DFT results

[transition-state theory on RPBE with r2SCAN+rVV10's prefactor] lone Cu adatom on an Pd-doped Cu(111) surface (1/4 of top-layer sites substituted) (remark: not checked against measurements; the added element's arrangement is assumed): hop frequency per pathway in the easiest direction at 25 °C = 2.7e+10 s⁻¹, hop frequency per pathway in the easiest direction at 100 °C = 6.3e+10 s⁻¹
[transition-state theory on r2SCAN+rVV10 with rev-vdW-DF2's prefactor] single O adatom on a clean TiN(111) slab terminated by Ti (remark: this method missed its lab check on barriers; the program warned about an electronic state; the slab's magnetism may be an artefact): hop frequency per pathway in the easiest direction at 25 °C = 420 s⁻¹, hop frequency per pathway in the easiest direction at 100 °C = 47000 s⁻¹, hop frequency per pathway in the easiest direction at 250 °C = 1e+07 s⁻¹, hop frequency per pathway in the easiest direction at 400 °C = 2e+08 s⁻¹
[transition-state theory on RPBE with r2SCAN+rVV10's prefactor] single Mo adatom on the W(110) surface alloy with 25 at.% Ta in the outermost layer (remark: not checked against measurements; the added element's arrangement is assumed): hop frequency per pathway in the easiest direction at 25 °C = 1.1e-10 s⁻¹, hop frequency per pathway in the easiest direction at 100 °C = 3.4e-06 s⁻¹, hop frequency per pathway in the easiest direction at 250 °C = 0.47 s⁻¹, hop frequency per pathway in the easiest direction at 400 °C = 330 s⁻¹
[transition-state theory on r2SCAN+rVV10 with PBEsol's prefactor] single Cu adatom on the Ru(0001) surface alloy with 25 at.% Co in the outermost layer (remark: not checked against measurements; the added element's arrangement is assumed; only a scale, as the barrier is under 3 kT): hop frequency per pathway in the easiest direction at 250 °C = 1.2e+11 s⁻¹, hop frequency per pathway in the easiest direction at 400 °C = 2.2e+11 s⁻¹